trigonal Ca$_2$ZrN$_2$ (space group P$\bar{3}$m1, #164) by anisotropic Eliashberg theory in PBEsol → anisotropic Eliashberg T$_c$ 0.0 K
hexagonal LaRh$_6$Si$_4$ (space group P$\bar{6}$m2, #187) by phonons alone in r²SCAN, at 300 K → electronic mean free path ℓ at T = 300 K from r²SCAN, with any spin–orbit coupling correction included 10.4 nm, ρ$_{ph}$(300 K) 21.48 μΩ·cm